{"compound": "bare CoSi2(111) with the surface stacking sequence Si/Co/Si", "system": "MoCl5 adsorbed on a full inhibitor layer of aniline (bound by aniline → C6H6N* + H*; 3.6 per nm²), less one molecule per cell,, 1.10 nm² supercell, gas pressure 10 Pa", "method": "transition-state theory on rev-vdW-DF2//r2SCAN+rVV10", "remark": "not checked against measurements; with estimated vibrations", "log10 θ_mol,eq (fractional, non-reactive) at 400 °C": -2.0}
{"compound": "2×1 reconstruction of the Si0.5Ge0.5 (100) surface terminated with one chlorine per dimerized atom", "system": "SiCl4 adsorbed, 1.22 nm² supercell, gas pressure 10 Pa", "method": "transition-state theory on r2SCAN+rVV10", "remark": "not checked against measurements; one random arrangement of the alloy", "log10 θ_mol,eq (fractional, non-reactive) at 250 °C": -9.7}
{"compound": "W (110), bare", "system": "Mo(CO)6 adsorbed on a full inhibitor layer of 1-octanethiol (bound by OctSH → C8H17S* + ½ H2; 6.1 per nm²), 1.48 nm² supercell, gas pressure 10 Pa", "method": "transition-state theory on optB88-vdW//r2SCAN+rVV10", "remark": "not checked against measurements; with estimated vibrations", "log10 θ_mol,eq (fractional, non-reactive) at 250 °C": -9.4}
{"compound": "amorphous HfO2 surface with an OH density of 6.7 nm⁻²", "system": "tetrakis(dimethylamido)hafnium adsorbed on a full inhibitor layer of benzotriazole (bound by benzotriazole + OH* → C6H4N3* + H2O; 4.2 per nm²), less one molecule per cell,, 1.19 nm² supercell, gas pressure 10 Pa", "method": "transition-state theory on rev-vdW-DF2//r2SCAN+rVV10", "remark": "not checked against measurements; one patch of a glass that a learned potential made; with estimated vibrations", "log10 θ_mol,eq (fractional, non-reactive) at 250 °C": -9.4}
{"compound": "Pt (111), bare", "system": "(cyclopentadienyl)tris(dimethylamido)hafnium adsorbed, 1.07 nm² supercell, gas pressure 10 Pa", "method": "transition-state theory on rev-vdW-DF2//r2SCAN+rVV10", "remark": "this method missed its lab check on desorption; its electronic state is in doubt", "log10 θ_mol,eq (fractional, non-reactive) at 250 °C": 0.0}
{"compound": "amorphous SiO2 with 4.1 OH per nm²", "system": "tricarbonyl(trimethylenemethane)ruthenium adsorbed on a full inhibitor layer of phenol (bound by phenol + OH* → C6H5O* + H2O; 4.1 per nm²), less one molecule per cell,, 1.45 nm² cell, gas at 10 Pa", "method": "transition-state theory on r2SCAN+rVV10", "remark": "not checked against measurements; one patch of a glass that a learned potential made; the slab has a lower form; with estimated vibrations", "log10 θ_mol,eq (fractional, non-reactive) at 250 °C": -8.4}
{"compound": "clean TiN(100) surface", "system": "RuO4 adsorbed on a full inhibitor layer of diethyl sulfide (bound by Et2S → C2H5S* + C2H5*; 2.2 per nm²), 1.78 nm² supercell, gas pressure 10 Pa", "method": "transition-state theory on rev-vdW-DF2//r2SCAN+rVV10", "remark": "not checked against measurements; its electronic state is in doubt; with estimated vibrations", "log10 θ_mol,eq (fractional, non-reactive) at 250 °C": 0.0}
{"compound": "a-Si3N4 slab terminated by NH2 (4.3 nm⁻²) and NH (4.3 nm⁻²)", "system": "Mo(CO)6 adsorbed on a full inhibitor layer of octylphosphonic acid (bound by OctPO3H2 + NH2* → PC8H18O3* + NH3; 4.3 per nm²), 1.16 nm² supercell, gas pressure 10 Pa", "method": "transition-state theory on ωB97M-V//r2SCAN+rVV10", "remark": "not checked against measurements; one patch of a glass that a learned potential made; the slab has a lower form; with estimated vibrations", "log10 θ_mol,eq (fractional, non-reactive) at 250 °C": -8.2}
{"compound": "bare Cu(111)", "system": "tricarbonyl(trimethylenemethane)ruthenium adsorbed on a full inhibitor layer of imidazole (bound by imidazole → C3H3N2* + ½ H2; 6.1 per nm²), less one molecule per cell,, 1.48 nm² cell, gas at 10 Pa", "method": "transition-state theory on optB88-vdW//r2SCAN+rVV10", "remark": "not checked against measurements; with estimated vibrations", "log10 θ_mol,eq (fractional, non-reactive) at 250 °C": -7.5}
{"compound": "amorphous MoO3 with 4.1 OH/nm² (model of the native oxide on Mo)", "system": "tricarbonyl(trimethylenemethane)ruthenium adsorbed on a full inhibitor layer of bis(dimethylamino)dimethylsilane (bound by SiMe2(NMe2)2 + H* → SiC4H12N* + C2H7N; 2.0 per nm²), less one molecule per cell,, 1.46 nm² supercell, gas pressure 10 Pa", "method": "transition-state theory on optB88-vdW//r2SCAN+rVV10", "remark": "not checked against measurements; one patch of a glass that a learned potential made; the reference layer relaxed to a lower form; with estimated vibrations", "log10 θ_mol,eq (fractional, non-reactive) at 250 °C": -3.4}
{"compound": "OH-terminated hexagonal La2O3(0001) at a coverage of 10.0 OH nm⁻²", "system": "HfCl4 adsorbed on a full inhibitor layer of aniline (bound by aniline + OH* → C6H6N* + H2O; 3.3 per nm²), 1.20 nm² supercell, gas pressure 10 Pa", "method": "transition-state theory on HSE06-D3(BJ)//r2SCAN+rVV10", "remark": "not checked against measurements; the slab has a lower form; the surface has many forms, and lower ones may exist; with estimated vibrations", "log10 θ_mol,eq (fractional, non-reactive) at 250 °C": -7.4}
{"compound": "clean NiAl(110) surface", "system": "tricarbonyl(trimethylenemethane)ruthenium adsorbed, 0.92 nm² supercell, gas pressure 10 Pa", "method": "transition-state theory on r2SCAN+rVV10", "remark": "not checked against measurements; the adsorbed molecule has a nearly broken bond", "log10 θ_mol,eq (fractional, non-reactive) at 250 °C": 0.0}